[r²SCAN+U] sodium plutonium bromide Na2PuBr5 (space group Cmcm): sizes of spin moments (with spin-orbit coupling, Pu) = 4.62 μB, net spin moment (with spin-orbit coupling) = 4.86 μB per formula unit
[r2SCAN] EuPdZn (space group Pnma): site moments (Eu) = 6.79 μB, site moments (Pd) = -0.03 μB
[r2SCAN] monoclinic Zn3(BO3)2: mean electron effective mass = 0.45 electron masses
[r2SCAN] RhPd3 intermetallic (space group I4/mmm): states at the Fermi level = 0.87 per eV per atom
[r²SCAN+rVV10 shifted to the HSE06 gap] YBi2S4Cl (space group C2/m): theoretical onset above band gap = 0.49 eV, onset of direct absorption at 10 per μm = 3.39 eV, direct absorption at 589 nm = 0.00 per μm, efficiency of an ideal solar cell 0.5 μm thick by direct absorption = 4.9 %
[r2SCAN] cesium gadolinium chromium oxide CsGdCr2O8 (space group P-3m1): quadrupole coupling size (Gd) = 266 MHz, highest NQR line (Gd) = 133 MHz, field gradient Vzz (Cr) = -0.47 ×10²¹ V/m², field gradient's asymmetry (Cr) = 0.00, quadrupole coupling size (Cr) = 1.69 MHz, highest NQR line (Cr) = 0.847 MHz
[r2SCAN] lithium iridium silver hydride Li2IrAgH6 (space group P-3m1): nearest neighbours (Ir–H) = 1.67 Å, nearest neighbours (Li–H) = 2.04 Å, nearest neighbours (Ag–H) = 2.22 Å
[r²SCAN+rVV10] ErTmH2I4 (space group P-6m2): distance to the next valence band = 0.25 eV
[r2SCAN] Sr2Ir4ZnSn3 intermetallic (space group P-4m2): colour CIELAB (L*) = 79, colour CIELAB (a*) = 0.00, colour CIELAB (b*) = 3, colour CIELAB (C*) = 3
[r2SCAN] Ba3Rh4In4 (space group I-43m): interband ε2 (0.5 eV) = 58, interband ε2 (0.75 eV) = 31, interband ε2 (1 eV) = 20, interband ε2 (1.25 eV) = 23, interband ε2 (1.5 eV) = 21, interband ε2 (2 eV) = 11
[r²SCAN shifted to the HSE06 gap] Y2Te4O11 (space group C2/c): refractive index at long wavelengths = 2.08, electronic permittivity = 4.32, refractive index at 589 nm = 2.13, birefringence at long wavelengths = 0.234, birefringence at 589 nm = 0.261, Abbe number = 27
[r2SCAN] ScZr6In intermetallic (space group P-6m2): plasma frequency = 1.45 eV, rms Fermi velocity = 2.08 ×10⁵ m/s, resistivity times mean free path = 53.1 ×10⁻¹⁶ Ω m², lowest plasma frequency = 1.36 eV, highest plasma frequency = 1.61 eV, resistivity times mean free path along best axis = 43.2 ×10⁻¹⁶ Ω m²